Calculated properties

With r²SCAN, we obtain for germanium impurity at the CSL Σ5 (310)[001] symmetric tilt boundary in fcc iridium (solute on the Ir site 1.8 Å away from the interface plane, boundary area of 0.94 nm² per solute atom) (remark: this method missed its lab check) a segregation energy relative to a substitutional site in bulk Ir (negative = favorable segregation) of -0.86 eV.